* ZnTe:As ([As] = 10^17.4 cm⁻³, growth temperature 950 °C, anion share 0.5): r2SCAN log10 p (cm^-3) 18.45, supersaturation expressed as a chemical potential difference -1.07 eV
* MoS2:Ta ([Ta] = 10^16.65 cm⁻³, growth temperature 400 °C, anion share 1): HSE06 defect energies with mass action log10 p (cm^-3) 16.19, log10 of the solubility limit in cm⁻³ 20.25, supersaturation expressed as a chemical potential difference -0.839 eV